At the DFT-HSE06 level, the (010) surface of Mg-Pd compound MgPd$_{2}$ (space group Pnma) (8.2 Å slab) shows a WF of 4.1 eV.
According to DFT-HSE06, a neutral molybdenum-on-tungsten antisite (next to 6 Ag, 2 Ir and 4 W) in W-Mo-Ir-Ag compound WMoIrAg (space group Pmm2) (32-atom host supercell) has a D(E) averaged from about 0.4 eV below to about 0.4 eV above E$_{F}$ of 0.586 states/eV per atom.